DFT results

A Ga atom (neighbours O at 1.89, 1.92 and 2.02 Å; H at 1.53 Å; nearest metal In at 3.04 Å; 1.53 Å from the defect) at interstitial H (charge -1; as H on metal; nearest metals Ga at 1.5 Å, Ga at 2.8 Å, Zn at 3.0 Å, Ga at 3.1 Å and Zn at 3.7 Å) in amorphous InGaZnO4 of low density (5.24 g/cm³) was studied in r2SCAN ΔSCF (remark: not checked against measurements; a learned potential made the glass; usually not the lowest form at this charge; without the cell's charged background, about 0.2 eV higher per unit of positive charge), where its Ga 2p core-level binding energy shift relative to the Ga average in the defect-free film equals 0.16 eV. S_{O}–Vac_{O} in monoclinic gallia (charge +2, on the O site with 4 Ga at 1.87 to 2.07 Å and the O site with 3 Ga at 1.84 to 1.94 Å, atom: Ga with 4 O at 1.84 to 2.16 Å and 1 S at 2.23 Å, 2.2 Å from the defect) was studied in HSE06 ΔSCF on r2SCAN geometries (remark: such values missed their lab check, which had only other elements), where its Ga 2p core-level shift relative to the same site in the perfect crystal equals 0.95 eV and its ΔEB(Ga 2p) relative to the perfect-crystal Ga site average equals 0.91 eV. Within r2SCAN ΔSCF, a Ga atom (with a share of the trapped electrons; neighbours O at 1.89, 1.90 and 1.99 Å; nearest metal Ga at 2.45 Å; 3.46 Å from the defect) at interstitial H (charge -1; as a hydroxyl; nearest metals Ga at 2.4 Å, Zn at 2.7 Å, Ga at 2.9 Å, In at 3.1 Å and In at 3.2 Å) in amorphous 1:3:2 indium-gallium-zinc oxide (remark: not checked against measurements; a learned potential made the glass; metals trap two of the electrons, and in HSE06 such forms are almost never as stable as charge +1; includes a lasting rearrangement of the glass; without the cell's charged background, about 0.2 eV higher per unit of positive charge) is found to have a Ga 2p core-level binding energy shift relative to the Ga average in the defect-free film of -0.17 eV. Within LAK ΔSCF on r2SCAN geometries, a Ga atom (neighbours O at 1.80, 1.85 and 1.93 Å; H at 1.59 Å; nearest metal Ga at 2.72 Å; 1.59 Å from the defect) at an O vacancy holding one H (charge +1; as H on metal; the missing O was bonded to 3 Ga; nearest metals Ga at 1.8 Å, Ga at 2.2 Å, Ga at 2.3 Å, Ga at 2.8 Å and Ga at 3.4 Å) in amorphous In-Ga oxide (In:Ga = 1:5) (remark: not checked against measurements; a learned potential made the glass; without the cell's charged background, about 0.2 eV higher per unit of positive charge) is found to have a Ga 2p core-level binding energy shift relative to the Ga average in the defect-free film of 0.24 eV.